Computed values

Q: What does r2SCAN+rVV10 give for a surface O atom (bonded to H and 2 Ti; 1.3 Å below the adsorbate-free surface's top heavy atom) beside intact adsorbed Si(nPr)Cl3 on hydroxyl-covered anatase TiO2(001) with a terminal OH density of 4.7 × 10¹⁴ cm⁻² (coverage 0.78 per nm²) (remark: the real surface's full reconstruction is left out)?
A: The internuclear distance of the oxygen-hydrogen bond is 0.97 Å, the shortest O-Ti bond distance is 1.91 Å and the largest bonded O–Ti distance is 2.15 Å.

Task: estimate the BEEF-vdW on rev-vdW-DF2 geometries result for an ordered monolayer of the thiol C11H25NS (R-SH → RS* + ½ H2, R = 11-aminoundecyl) on bare (111)-oriented aluminum surface (4.84 molecules per nm², 1 per cell) (remark: not checked against measurements).
Answer: substrate work function before coating 4.32 eV

Q: What does HSE06 give for La-site C (CLa) in A-lanthanum oxide (net spin 1 μB at charge 0 and 0 μB at charge -1, in a metastable form at charge 0) (remark: it has rearranged away from the named sites; one charge is never the lowest (negative U); one vibration describes it poorly; such values missed their lab check)?
A: The SHR in charge state 0, from the geometry of charge state -1 is 56, the effective phonon energy ħΩ in charge state 0, along the 0/-1 configuration coordinate is 31 meV, the SHR in charge state -1, from the geometry of charge state 0 is 42 and the effective phonon energy ħΩ in charge state -1, along the 0/-1 configuration coordinate is 44 meV.

Q: What does PBEsol on HSE06 geometries give for Ge-site vanadium in rutile germanium dioxide (charge -1, spin 1, about D2h symmetry, nucleus: Ge with 6 O at 1.85 to 1.93 Å, 3.42 Å from the atom with the most spin, mean of 4 alike) (remark: the isotropic part lacks core polarization)?
A: The isotropic component of the germanium-73 hyperfine tensor is -7.70 MHz and the ⁷³Ge dipolar hyperfine constant T (A∥ = a_iso + 2T) is -0.12 MHz.